{"formula": "Pb2P2O7", "sg": "C2/m", "xc": "PBEsol", "enthalpy of formation [eV/atom]": -2.00}
{"formula": "orthorhombic PbCdAs2", "sg": "Amm2", "xc": "r²SCAN", "enthalpy of formation [eV/atom]": -0.03}
{"formula": "orthorhombic ZnPt6Nb", "sg": "Amm2", "xc": "PBEsol", "enthalpy of formation [eV/atom]": -0.57}
{"formula": "Sn7Si2C3", "sg": "Cm", "xc": "r²SCAN", "enthalpy of formation [eV/atom]": 0.63}
{"formula": "triclinic SnCdCu2Te4", "sg": "P1", "xc": "PBEsol", "remark": "doubtful: it relaxed to a cell whose proportions differ from the given one's by over 8%", "enthalpy of formation [eV/atom]": -0.12}
{"formula": "GaAlB2As4", "sg": "Imm2", "xc": "PET-OMat-S (machine-learned potential)", "enthalpy of formation [eV/atom]": 0.02}
{"formula": "rhombohedral MoVTi3N5", "sg": "R3m", "xc": "r²SCAN", "enthalpy of formation [eV/atom]": -1.48}
{"formula": "tetragonal AlYBaO4", "sg": "I4mm", "xc": "PBEsol", "enthalpy of formation [eV/atom]": -3.19}